Simulation summary

crystal  system  method  result
fourth transition state in the aqueous cleavage of the Si-Si bond of SiF3-SiF3 (a cluster model of silicon) by OH⁻  3 further explicit waters, etchant at 1 mol/L, associative path; at this point: Si-O forms and 2 H transfers  ωB97M-V/SMD//B3LYP-D4  IAO charge on the central Si atom 2.00 e; q_IAO(leaving Si) 1.28 e
third transition state in the aqueous cleavage of the Si-Si bond of SiH3-SiH3 (a cluster model of silicon) by NH2O⁻  3 further explicit waters, etchant at 1 mol/L, associative path; at this point: H transfer  ωB97M-V/SMD//B3LYP-D4  IAO charge on the central Si atom 0.98 e; q_IAO(leaving Si) -0.06 e
second intermediate in the aqueous cleavage of the Si-Si bond of Si(SiH3)2F-SiH3 (a cluster model of silicon) by water (helped by NH3)  3 further explicit waters, etchant at 1 mol/L, associative path; at this point: with the bond broken and a new group on the center  ωB97M-V/SMD//B3LYP-D4  IAO charge on the central Si atom 1.10 e; q_IAO(leaving Si) -0.25 e; Si-O WBO (newly formed bond) 0.79
third transition state along the aqueous OH⁻ etching pathway of silicon, modeled as Si-Si bond cleavage in the Si(SiH3)(OH)2-SiH3 cluster  6 further explicit waters, etchant at 1 mol/L, associative path; at this point: H transfer  ωB97M-V/SMD//B3LYP-D4  IAO charge on the central Si atom 1.52 e; q_IAO(leaving Si) -0.07 e